Simulation summary

niobium impurity at the (11-21)[1-100] symmetric tilt boundary in hexagonal close-packed ruthenium, one solute per 0.84 nm² of GB, occupying the Ru site that is most compressed; r2SCAN meta-GGA (remark: this method missed its lab check); segregation energy from substitutional solution in bulk ruthenium (negative when the solute is bound) -0.10 eV
monoclinic HfO2(-111), initially bare, with O replaced by 2 F at 0.8 per nm², recoil ejection of F from the surface, momentum imparted along the outward normal to the topmost atom, F, held to the surface by 3 F-Hf bonds, 1.31 nm² surface cell at 0 K; PBEsol on r2SCAN geometries (remark: not checked against measurements); energy cost of removing a neutral fluorine atom with all atomic positions fixed 7.23 eV
amorphous InGaZnO4 with 6.9 OH/nm², band of the skeletal bend at O bonded to Al, C and Ga (mixed with the Al-O stretch of O bonded to Al, C and Ga; one mode per cell) at the reacting site before the step O-AlMe(OiPr)* + H2O → O-Al(OH)(OiPr)* + CH4 (earlier: AlMe2(OiPr) monomer binds at O-H and loses Me as CH4), slab model with a cell area of 1.2 nm²; rev-vdW-DF2 (remark: such values missed their lab check in r2SCAN+rVV10; one small patch, and a learned potential made the glass); ω_harm 615 cm^-1
amorphous SiO2 with 4.1 OH/nm², band of the Si-O stretch of O bonded to C and Si (mixed with the C-C stretch of CH3 bonded to C; one mode per cell) at the reacting site after the step O-H* + SiMe3(OEt) → O-SiMe2(OEt)* + CH4, slab model with a cell area of 1.5 nm²; rev-vdW-DF2 (remark: one small patch, and a learned potential made the glass; the product may have lower forms); average length of the bonds undergoing the stretching vibration 1.680 angstrom
bare tetragonal SrTiO3(001), SrO-ended, ordered monolayer of the carboxylic acid C19H38O2 (R-COOH → RCOO* + H*, R = octadecyl, H* on a surface anion), grafting density 3.3 molecules/nm², 1 per simulation cell; rev-vdW-DF2 (remark: not checked against measurements); monolayer formation energy per molecule from the uncoated substrate and the vapor (negative values favorable) -3.69 eV; area-normalized reaction energy with respect to the uncoated substrate and the vapor (negative values favorable) -12.2 eV/nm²
wurtzite GaN in P63mc, Al on Ga's site next to Si on Ga's site, charge +1, Cs symmetry, local vibrational mode: the 7th highest of 9 found about its light atoms, in a phonon gap; r2SCAN meta-GGA (remark: further local modes may be missing); vibration angle of the defect's Si atom with respect to the c-axis 55 deg
IrO(chd) adsorbed on Ir(100), chd: 1,3-cyclohexadiene; optB88-vdW//rev-vdW-DF2 (remark: the same calculation in rev-vdW-DF2 missed its lab check); formation energy referenced to solid Ir and gas-phase CH4, H2O and H2 4.95 eV
unpassivated (10-10) face of wurtzite ZnO, ordered monolayer of the amine C4H11N (R-NH2 → RNH2*, R = butyl), grafting density 4.47 molecules/nm², 3 per simulation cell; optB88-vdW on rev-vdW-DF2 geometries (remark: not checked against measurements); monolayer formation energy per molecule from the uncoated substrate and the vapor (negative values favorable) -1.73 eV
monoclinic zirconia in P2_1/c, Tc dopant on a Zr site (Tc_Zr), spin magnetic moments of 2 and 1 μB in charge states -3 and -4, respectively, metastable in charge state -4; r2SCAN meta-GGA (remark: one charge is never the lowest (negative U); the spin is unsure; one charge would lose its carrier to a band; such values missed their lab check); Franck–Condon shift dFC in charge state -3, from the geometry of charge state -4 1.26 eV; mean number of phonons emitted (Huang–Rhys factor) on relaxing in charge state -3 from the charge -4 geometry 42; ħΩ (charge -3, -3/-4 configuration coordinate) 25 meV; ħΩ (charge -4, -3/-4 configuration coordinate) 25 meV
fcc Rh Σ9 (221)[1-10] symmetrical tilt grain boundary with Ru impurity, replacing the least crowded rhodium atom, one solute atom for every 0.87 nm²; r2SCAN meta-GGA (remark: this method missed its lab check); segregation energy from substitutional solution in bulk rhodium (negative when the solute is bound) 0.08 eV
(0001)-oriented α-Al2O3 with a hydroxylated surface (15.3 bridging OH sites/nm²), band of the bend of CH bonded to two C and Ru (mixed with the C-C stretch of CH bonded to two C and Ru; wag of CH2 bonded to two C; the highest in wavenumber of 7 such; 2 modes per cell) at the reacting site after the step Ru(chd)(CO)3 → Ru(chd)(CO)2* + CO (chd = 1,3-cyclohexadiene), slab model with a cell area of 1.4 nm²; r2SCAN+rVV10 (remark: such values missed their lab check in r2SCAN+rVV10; the product may have lower forms); harmonic wavenumber of the lowest mode in the band 1419 cm^-1; upper end of the band's harmonic frequency range 1446 cm^-1
additional O atom in a-Hf41Si11N48, mean across simulation boxes, uncorrected for zero-point motion; PBEsol on rescaled r2SCAN geometries (remark: not checked against measurements; a most stable site has a host atom moved to another place, and a lower one may have been missed; a learned potential made the glass); absorption energy per atom at the most stable site relative to triplet-state O2 gas -5.00 eV